Task: estimate the r2SCAN+rVV10 result for CrTe5 in P2/m, no. 10 (orbitals: Cr Te).
Answer: monolayer ionization potential 5.27 eV, vacuum potential step across an isolated monolayer 0.00 eV, calculated bulk-to-monolayer band-gap widening 0.00 eV, areal magnetization of an isolated monolayer 8.7 μB per nm² and area-normalized exfoliation energy 23.4 meV Å⁻²

Q: What does r2SCAN+rVV10 give for Rb4OI in Cmcm, no. 63?
A: The monolayer ionization potential is 2.60 eV, the vacuum potential step across an isolated monolayer is 0.00 eV, the calculated bulk-to-monolayer band-gap widening is 0.00 eV and the areal magnetization of an isolated monolayer is 0 μB per nm².

Q: What does r2SCAN+rVV10 give for Nb2PdTe6 in C2/m?
A: The monolayer ionization potential is 5.19 eV, the vacuum potential step across an isolated monolayer is 0.00 eV, the calculated bulk-to-monolayer band-gap widening is 0.00 eV, the areal magnetization of an isolated monolayer is 0 μB per nm² and the area-normalized exfoliation energy is 28.8 meV Å⁻².

Q: What does r2SCAN+rVV10 give for Sr2NiGa in R3m?
A: The monolayer ionization potential is 2.84 eV, the vacuum potential step across an isolated monolayer is 0.00 eV, the calculated bulk-to-monolayer band-gap widening is 0.00 eV, the areal magnetization of an isolated monolayer is 2.5 μB per nm² and the area-normalized exfoliation energy is 43.4 meV Å⁻².